Computed values

* La2 Pa1 S6 Tl2 in C2/m: r2SCAN+rVV10 average volume per atom 31 A^3/atom